Task: estimate the DFT (LDA) result for yttrium-doped wurtzite Al₀.₆₇Sc₀.₃₃N (8.33% of cation sites) (fully relaxed Al₂₈Sc₁₆Y₄N₄₈ supercell, one special quasi-random structure) (remark: the same calculation in r2SCAN+rVV10 missed its lab check).
Answer: ε∞ (E ⊥ c) 5.65 and electronic contribution-only relative permittivity ε_∞,33, 3 ∥ c 5.90

Q: What does DFT (r2SCAN) give for wurtzite AlN with Mg on 25% of the cation sites and Zr on 25% of the cation sites (stress-free, one quasi-random Al24Mg12Zr12N48 cell) (remark: the same calculation in r2SCAN+rVV10 missed its lab check)?
A: The ε∞ (E ⊥ c) is 5.19 and the electronic contribution-only relative permittivity ε_∞,33, 3 ∥ c is 5.44.

Q: What does hybrid DFT (HSE06) give for wurtzite GaN with Sc on 33.3% of the cation sites, with the dopants filling adjacent basal planes in turn (stress-free, Ga32Sc16N48 cell) (remark: the same calculation in r2SCAN+rVV10 missed its lab check)?
A: The ε∞ (E ⊥ c) is 5.44 and the electronic contribution-only relative permittivity ε_∞,33, 3 ∥ c is 5.42.

Q: What does DFT (r2SCAN) give for indium-doped wurtzite AlN (33.3% of cation sites) ((0001) growth plane, -2% biaxial strain, disorder represented by a single quasi-random Al₃₂In₁₆N₄₈ supercell) (remark: the same calculation in r2SCAN+rVV10 missed its lab check)?
A: The ε∞ (E ⊥ c) is 4.92 and the electronic contribution-only relative permittivity ε_∞,33, 3 ∥ c is 5.22.

Task: estimate the r2SCAN+rVV10 result for wurtzite Al0.83Sc0.17N with In on 4.17% of the cation sites (stress-free, one quasi-random Al38Sc8In2N48 cell) (remark: this method missed its lab check).
Answer: ε∞ (E ⊥ c) 4.69 and electronic contribution-only relative permittivity ε_∞,33, 3 ∥ c 4.90

Task: estimate the DFT-PBEsol result for wurtzite Al0.75Sc0.25N with Y on 16.7% of the cation sites ((0001) film at 0% biaxial strain, one quasi-random Al28Sc12Y8N48 cell) (remark: the same calculation in r2SCAN+rVV10 missed its lab check).
Answer: ε∞ (E ⊥ c) 5.72 and electronic contribution-only relative permittivity ε_∞,33, 3 ∥ c 5.97

Q: What does DFT-PBEsol give for wurtzite GaN with Li on 2.08% of the cation sites and Ti on 4.17% of the cation sites (stress-free, one quasi-random Ga45Ti2LiN48 cell) (remark: the same calculation in r2SCAN+rVV10 missed its lab check)?
A: The ε∞ (E ⊥ c) is 6.01 and the electronic contribution-only relative permittivity ε_∞,33, 3 ∥ c is 6.23.

Task: estimate the DFT (LDA) result for magnesium-doped wurtzite ZnO (33.3% of cation sites) ((0001) growth plane, -2% biaxial strain, disorder represented by a single quasi-random Zn₃₂Mg₁₆O₄₈ supercell) (remark: the same calculation in r2SCAN+rVV10 missed its lab check).
Answer: ε∞ (E ⊥ c) 3.98 and electronic contribution-only relative permittivity ε_∞,33, 3 ∥ c 4.11